First-principles data

At the r2SCAN+rVV10 level, the 121Sb nuclear gamma resonance (NGR) spectrum of La3Au2Sb3 in No. 194 shows a mean IS (vs. InSb) of 1.16 mm/s.

According to r2SCAN meta-GGA, the 121Sb nuclear gamma resonance (NGR) spectrum of Sc2Ni2BiSb in No. 6 has a mean IS (vs. InSb) of 2.52 mm/s.

At the r2SCAN meta-GGA level, the 121Sb nuclear gamma resonance (NGR) spectrum of FeSb3(PO4)6 in No. 146 shows a mean IS (vs. InSb) of 10.07 mm/s.

According to r2SCAN meta-GGA, the 121Sb nuclear gamma resonance (NGR) spectrum of HfTi3Sb2 in No. 107 has a mean IS (vs. InSb) of 2.54 mm/s.